TiNi2Al in Fm-3m by MACE-MPA-0 (machine-learned potential) => minimum optical phonon frequency ω_min at the Γ point (imaginary modes negative) 132.7 cm-1
Ge3Si in P3m1, -1.2% biaxial strain in the (0001) plane by GFN1-xTB (tight binding) => minimum optical phonon frequency ω_min at the Γ point (imaginary modes negative) 44.06 cm-1
In4AlAs5 in R3m by PET-OMAD-S+D3(BJ) (machine-learned potential) => minimum optical phonon frequency ω_min at the Γ point (imaginary modes negative) 31.05 cm-1
Sc4GaN5 in R-3m by PET-OMAD-S (machine-learned potential) => minimum optical phonon frequency ω_min at the Γ point (imaginary modes negative) 97.98 cm-1
zinc-blende GeSi in #216, +2.4% biaxial strain in the (110) plane by DFT (LDA) => minimum optical phonon frequency ω_min at the Γ point (imaginary modes negative) 393.8 cm-1
Al2Mg in #227 by DFT-PBE => minimum optical phonon frequency ω_min at the Γ point (imaginary modes negative) 111.9 cm-1
Si7Sn in #215, +1% biaxial strain in the (001) plane, other dimensions held by DFT (LDA) => minimum optical phonon frequency ω_min at the Γ point (imaginary modes negative) 95.94 cm-1
B6Ca in #221 by DFT-PBEsol => minimum optical phonon frequency ω_min at the Γ point (imaginary modes negative) 118.6 cm-1
NTi, -1.5% biaxial strain in the (110) plane by DFT-PBE => minimum optical phonon frequency ω_min at the Γ point (imaginary modes negative) 513.0 cm-1
CdSe2Zn in #156, on the lattice of CdZnS2 by DFT-PBE => minimum optical phonon frequency ω_min at the Γ point (imaginary modes negative) 17.89 cm-1
Al5CuNi in #8 by SevenNet-l3i5 (machine-learned potential) => minimum optical phonon frequency ω_min at the Γ point (imaginary modes negative) 105.9 cm-1
Au4Zr3 in #148 by SevenNet-0 (machine-learned potential) => minimum optical phonon frequency ω_min at the Γ point (imaginary modes negative) 12.32 cm-1